Simulation summary

r²SCAN gives monoclinic Tm$_2$Rh$_3$Ge$_5$ (C2/c) a plasma frequency ω$_p$ of 2.60 eV, a root-mean-square Fermi velocity of 3.43 ×10⁵ m/s, a product of resistivity and mean free path of 27.6 ×10⁻¹⁶ Ω m², an ω$_p$,min of 2.33 eV, a highest plasma frequency ω$_p$ in any direction of 2.81 eV and a ρλ product along the best axis of 24.5 ×10⁻¹⁶ Ω m².
r²SCAN gives orthorhombic Ag$_2$ZnAl (Pmm2) a plasma frequency ω$_p$ of 7.69 eV, a root-mean-square Fermi velocity of 11.8 ×10⁵ m/s, a product of resistivity and mean free path of 10.2 ×10⁻¹⁶ Ω m², an ω$_p$,min of 7.19 eV, a highest plasma frequency ω$_p$ in any direction of 8.34 eV and a ρλ product along the best axis of 8.87 ×10⁻¹⁶ Ω m².